Ca5Au4Ge (space group P4/mmm), (110) surface, 5.0 Å film
functional: HSE
remark: doubtful
N(E) within ~0.2 eV of EF: 0.427 states/eV per atom